Computed values

We ran r2SCAN meta-GGA on tetragonal BiOSe (space group I4/mmm) and found that its electron occupation of the 6s subshell per bismuth atom is 1.8, its occupied Bi 6s band center relative to the valence band maximum is -9.81 eV, its electron occupation of the 6p subshell per bismuth atom is 1.5, its occupied Bi 6p band center relative to the valence band maximum is -4.45 eV, its electron occupation of the 2p subshell per oxygen atom is 4.9 and its occupied O 2p band center relative to the valence band maximum is -3.93 eV.
When CeUN2H (space group P4/nmm) is calculated with r2SCAN meta-GGA, the density of states at the Fermi level with spin-orbit coupling is 0.83 per eV per atom.